Pd4SeS7 (P3m1); vdW-DF3-opt1; electronic density of states near the Fermi level (within about 0.4 eV) 0.350 states/eV per atom